GdHS2 (P21/m) | time-dependent LDA | position of the main maximum of −Im(1/ε) in TD-DFT: 18.7 eV
TlSbSe<sub>2</sub> (R3m, #160), gap: HSE06, wavelength: 589, thickness: 500 | r2SCAN | calculated Kane energy at the minimum direct band gap: 1.15 eV